Calculated properties

Formula & Space group & Case & Method & Lowest optical phonon at the zone centre (negative if imaginary) [cm⁻¹] \\
\hline
cubic barium titanate & Pm$\bar{3}$m & - & MACE-MPA-0+D3(BJ) (machine-learned potential) & -199.8 \\
Sb$_2$STe$_2$ & - & sheet, biaxially strained in plane by +1.5% & PBEsol & 46.80 \\
hexagonal molybdenum phosphide & - & under biaxial strain of -1.2% in the (0001) plane & PET-OMat-S (machine-learned potential) & 380.4 \\
ZnO & F-43m & +3% biaxial strain in the (111) plane & LDA & 371.9 \\